An In atom (bonded to 5 O; 2.69 Å from the defect) at an O vacancy (charge 0; the missing O was bonded to 1 In and 2 Ga; nearest metals Ga at 1.5 Å, Ga at 1.6 Å, In at 2.7 Å, Zn at 3.3 Å and In at 3.5 Å) in amorphous In-Ga-Zn-O (In:Ga:Zn = 1:3:2) was studied in HSE06 on r2SCAN geometries (remark: such values missed their lab check, which had only other elements; a learned potential made the glass), where its ¹¹⁵In C_Q equals 456 MHz. Within rev-vdW-DF2, CCHCHCCHC adsorbed on Rh(111) precovered with 4.0 N per nm² (1.01 nm² cell) (remark: the layer rearranges into a higher form than its reference, and a lower one may exist) is found to have a Bader net charge Q<sub>ads</sub> of -0.70 e, a work function change upon adsorption, ΔΦ of -0.76 eV and a highest harmonic wavenumber of the adsorbate of 3064 cm⁻¹. The reaction [C2H5O]* + HfI4 → I* + [C2H5O]HfI3 at a full inhibitor layer of ethanol (bound by EtOH + OH* → C2H5O* + H2O; 5.9 per nm²) on a-HfO<sub>2</sub> with a surface OH coverage of 6.7 per nm² (1.19 nm² cell) was studied in ωB97M-V//r2SCAN+rVV10 (remark: not checked against measurements; from a constrained structure, not a true saddle; one patch of a glass that a learned potential made; the products lie above the transition state), where its E<sub>TS</sub> − E(separated reactants) equals -0.86 eV. A Zn atom (bonded to 4 O at 1.92 to 2.01 Å) in amorphous InGaZnO<sub>4</sub> (defect-free, quenched sample 4) was studied in r2SCAN with semicore states (remark: such values missed their lab check; a learned potential made the glass; the sign means little, as η is near 1), where its ⁶⁷Zn NMR quadrupolar coupling parameter C_Q equals -18.8 MHz. A Nb-on-Ge substitution in zinc-blende GeSi (ordered model, charge -1, 2 unpaired electrons) was studied in HSE06 (remark: from a small supercell, whose images affect the defect strongly), where its on-site IFC of Nb (isotropic) equals 14.1 eV/Å². Within rev-vdW-DF2, the band of the C-H stretch of CH2 bonded to C and N (mixed with the symmetric C-H stretch of CH3 bonded to N; the lower in wavenumber of 2 such; one mode per cell) at the reacting site after the step O-H* + Hf(NEtMe)4 → O-Hf(NEtMe)3* + HNEtMe on Ge(100)-(2×1), with one OH and one H on each dimer, and every OH on the same side of the row (1.3 nm² cell) (remark: not checked against measurements; the product may have lower forms) is found to have an IR band intensity per simulation cell (electric field along the surface normal) of 1.0 km/mol. Within r2SCAN, polar orthorhombic (Pca21) HfO2 with Zr on 75% of the cation sites, with the dopants filling adjacent cation planes in turn, normal to the polar phase's b axis (stress-free, Zr24Hf8O64 cell) (remark: not checked against measurements) is found to have a B<sub>VRH</sub> of 210 GPa and a shear modulus G (VRH) of 110 GPa. the gas-phase reaction Si(CH3)3(OH) → Si(CH2)(CH3)2(OH) + H was studied in ωB97M(2)//PBE0-D3(BJ) (remark: not checked against measurements), where its Δ<sub>r</sub>H(298 K) equals 426.1 kJ mol⁻¹.